formula, space group, case, theory, remark, result
CH3C(CH3)O(a) → CH3C(CH2)O(a) + H(a) on the Mo(110) facet, -, -, rev-vdW-DF2, not checked against measurements, reaction energy (each species adsorbed separately) -0.67 eV
an isolated pair of neutral Cu and Bi atoms, -, "lowest electronic state found, spin-unrestricted", scalar-relativistic r2SCAN, "spin-contaminated, so the true ground state's may differ", net number of unpaired spins (0.35 Å apart) 2; net number of unpaired spins (0.4 Å apart) 2
ZnEt2 adsorbed on bare GaN(10-10), -, "coverage 0.55 per nm², reacted: split into ZnC2H5 (on N) and C2H5 (on Ga), 1 Zn-C bond opened", HSE06-D3//r2SCAN+rVV10, not checked against measurements; other products may be lower, reactive adsorption energy from the gas (negative if exothermic) -2.93 eV
BBr⁺ formation from gas-phase BBr2 (e⁻ + BBr2 → BBr⁺ + Br + 2e⁻), -, -, CCSD(T)//ωB97X-D3(BJ), not checked against measurements, thermochemical threshold energy at 0 K 12.34 eV
Pd-site vacancy in a-Pd80Si20, -, averaged over sites, PBEsol on r2SCAN geometries, not checked against measurements; a learned potential made the glass; sites were chosen for an easy hop of the host's atom, barrier for a neighbouring Pd atom to hop in 0.26 eV
diamond cubic silicon, #227, "vanadium interstitial, charge +1, spin 2, about D2d symmetry, nucleus: Si with 4 Si at 2.35 to 2.36 Å, 6.1 Å from the atom with the most spin, mean of 8 alike", DD-PBE0 on HSE06 geometries, the ground state is unsure, net spin on the atom (in its Voronoi cell) 0.008 electrons
ZnInGaO4, R3m, "ordered model, (1 Ga + 3 Zn)-coordinated O site", r2SCAN meta-GGA, -, distance from O to Ga (the nearest Ga) 1.97 Å; stretching force constant between O and Ga (the nearest Ga) 5.3 eV/Å²; distance from O to Zn (the 3 nearest Zn) 2.00 Å; stretching force constant between O and Zn (the 3 nearest Zn) 4.9 eV/Å²
CdTe, F-43m, "in tension along [100], other stresses relaxed", r2SCAN meta-GGA, -, stiffness of the softest long-wavelength acoustic wave (at 25% tensile strain) 0.6 GPa; stiffness of the softest long-wavelength acoustic wave (at 30% tensile strain) -0.3 GPa
the reaction CoCl2* + Si* → CoCl* + SiCl* on Co/Si-terminated CoSi(100), -, -, harmonic transition-state theory on r2SCAN+rVV10//rev-vdW-DF2, "the same calculation in rev-vdW-DF2 missed its lab check on barriers; the saddle is only one stage's, and another may be higher; the barrier may be too low, as DFT didn't follow the whole path; DFT didn't follow the whole path; the slab's lower magnetic state isn't used", "log10 of the forward rate constant in s⁻¹ (200 °C, per site at unit coverages) 6.9; log10 of the forward rate constant in s⁻¹ (300 °C, per site at unit coverages) 8.1; log10 of the forward rate constant in s⁻¹ (400 °C, per site at unit coverages) 9.0"
Co, Fm-3m, "interstitial B, ferromagnetic, most stable site, B next to 6 Co, B taken from α-rhombohedral B", RPBE, this method missed its lab check on heats of solution, solution energy (without zero-point energy) 0.32 eV
"Si0.5Ge0.5(100)-(2×1) with one H per dimer atom, after Cl substitution of 6.5 H per nm²", -, "reaction H(surface) + 1/2 Cl2(g) → Cl(surface) + 1/2 H2(g), 1.23 nm² surface cell", rev-vdW-DF2//r2SCAN+rVV10, r2SCAN+rVV10 missed its lab check on metals; one random arrangement of the alloy, mean reaction energy (from zero up to this coverage) -1.58 eV
"one C atom in W(100) (substitutional site, top surface layer)", -, C displaced from the lattice site after relaxation, rev-vdW-DF2, "metastable, as the impurity lies lower away from the site", height of C above the clean surface's top atoms -1.02 Å; displacement of C from the lattice site 1.05 Å; distance from C to the nearest W 2.18 Å; Bader charge of C -1.38 e; largest displacement of a host atom 0.48 Å